crystal  space group  case  functional  computed electronic band gap [eV]
Pt2Mo-type VNi₂  Immm, orthorhombic  -1% strain applied along the [100] axis  r²SCAN  0.00
rhombohedral MgNiO₂  R3̄m, rhombohedral  under biaxial strain of -1.2% in the (0001) plane  GGA-PBEsol  1.26